Simulation summary

Crystal & Space group & Theory & Lightness in the CIE L*a*b* color space & a* (CIELAB colour) & CIELAB b* & Chroma C* \\
\hline
ThIr$_{3}$B$_{2}$ & P6/mmm, #191 & DFT (r2SCAN) & 79 & -1 & 7 & 7 \\